Computed values

compound & space group & functional & result \\
\hline
MnCo2PtN & P4/mmm & r2SCAN & shear modulus μ 99.9 GPa; Young's modulus 259 GPa; transverse contraction ratio 0.29; mass per unit volume 11.2 g/cm^3; hydrostatic bulk modulus 209 GPa; Ranganathan–Ostoja-Starzewski anisotropy index 0.10 \\
Ca2Rh2Sn & C2/c & r2SCAN & CIE 1976 lightness 78; redness (a*) -1; CIELAB b* 1; C*ab 1 \\
YAgSnS3 & Pnma & r2SCAN shifted to the HSE06 gap & refractive index na at 589 nm 3.23; refractive index at 589 nm for light polarized along b 3.13; real part of the refractive index for E ∥ c at 589 nm 3.01 \\
Hf3Mn2Al6 & Pmmn & r2SCAN & total magnetic moment per atom 0.00 μB/atom \\
CoTcO5 & C2/c & r2SCAN+U & average volume per atom 14.9 Å3/atom \\
YTaNi2Sn2 & Pmn21 & r2SCAN shifted to the HSE06 gap & refractive index na at 589 nm 4.71; refractive index at 589 nm for light polarized along b 4.69; real part of the refractive index for E ∥ c at 589 nm 4.79 \\
NaSnBrCl2 & P21/m & r2SCAN+rVV10 & electron effective mass parallel to the layers 0.52 m_e; m*_DOS (electrons) 1.3 m_e; effective DOS Nc (T = 300 K) 3.7e+19 per cm³; gap to the next-higher conduction band 0.54 eV; hole mass 1.1 m_e; in-plane effective mass of holes 1.1 m_e \\
CaTiSb(PO4)3 & R3c & r2SCAN & number of electrons in occupied 3d states per Ti atom 1.9; mean energy of the filled titanium 3d states measured from the valence band edge -4.30 eV; number of electrons in occupied 5s states per Sb atom 1.6; mean energy of the filled antimony 5s states measured from the valence band edge -5.63 eV; number of electrons in occupied 5p states per Sb atom 1.4; mean energy of the filled antimony 5p states measured from the valence band edge -4.45 eV \\
Hf3Zr2Sn2 & C2/m & r2SCAN & shortest Hf–Hf distance 3.01 Å; nearest-neighbour Hf–Sn distance 3.02 Å; nearest-neighbour Hf–Zr distance 3.09 Å \\
FeCo2 & P-1 & r2SCAN & Fe local moment 2.91 μ_B \\
Mn(HSO4)2·H2O & P21/c & r2SCAN+U+rVV10 & total magnetic moment per atom 0.00 μB/atom \\
Hf2NbFe & P4/mmm & r2SCAN & real part of the dielectric function at 633 nm -5.2; imaginary part of the dielectric function at 633 nm 19 \\